According to HSE06, tetragonal LaNiAl3 (I-4m2, #119) (on the lattice of LaNiGa3) (remark: without LO-TO splitting) has a maximum zone-center phonon frequency (no LO-TO splitting) of 423 cm^-1.
At the MACE-MPA-0 (machine-learned potential) level, rhombohedral Pb3Nb2O8 (R-3m, #166) (on the lattice of Ba3Nb2O8) (remark: without LO-TO splitting) shows a maximum zone-center phonon frequency (no LO-TO splitting) of 856 cm^-1.
At the PBEsol level, cubic CaAg5 (F-43m, #216) (remark: without LO-TO splitting) shows a maximum zone-center phonon frequency (no LO-TO splitting) of 251 cm^-1.
At the r2SCAN level, PdPtNi2GeSi (P4mm) (-1.6% uniaxial strain along [110]) (remark: without LO-TO splitting) shows a maximum zone-center phonon frequency (no LO-TO splitting) of 415 cm^-1.
According to PBEsol, orthorhombic gallium monoxide (Immm, #71) (remark: without LO-TO splitting) has a maximum zone-center phonon frequency (no LO-TO splitting) of 564 cm^-1.
According to HSE06, Cd4MgZnSe5Te (Cm) (-3% biaxial strain in the (001) plane) (remark: without LO-TO splitting) has a maximum zone-center phonon frequency (no LO-TO splitting) of 312 cm^-1.
At the PBEsol level, monoclinic Zn3Sn2SiP6 (C2, #5) (remark: without LO-TO splitting) shows a maximum zone-center phonon frequency (no LO-TO splitting) of 469 cm^-1.
At the MACE-MPA-0 (machine-learned potential) level, Z-phase TaCrN (+1.5% biaxial strain in the (001) plane) (remark: without LO-TO splitting) shows a maximum zone-center phonon frequency (no LO-TO splitting) of 405 cm^-1.